Within PBE+D3(BJ), a two-dimensional (2D) nanosheet of WSSe is found to have a calculated band gap of 1.8 eV.